Calculated properties

* YSeCl (Pmmn): r2SCAN+rVV10 mean hole mass within the layers 0.51 mₑ